DFT results

## tetragonal ZrNbTa2Ge2 (space group P4mm)
DFT (r2SCAN) results
out-of-plane (c-axis) ρλ product: 27.83 10⁻¹⁶ Ω m²

## tetragonal SrNiRuGe2 (space group I-4m2)
DFT (r2SCAN) results
out-of-plane (c-axis) ρλ product: 17.79 10⁻¹⁶ Ω m²